* LaLuO2I2 (space group P4mm): r2SCAN+D4 theoretical minimum vertical gap between the valence and conduction bands 3.67 eV
* γ-CuI (space group F-43m): HSE06 theoretical minimum vertical gap between the valence and conduction bands 2.72 eV [experiment: band gap = 3.1 eV (approximate value)]
* Hg3Ga2Te5Br2 (space group Amm2): vdW-DF-cx theoretical minimum vertical gap between the valence and conduction bands 0.26 eV
* Ba3In2O6 (barium indium oxide) (space group I4/mmm): r2SCAN theoretical minimum vertical gap between the valence and conduction bands 1.96 eV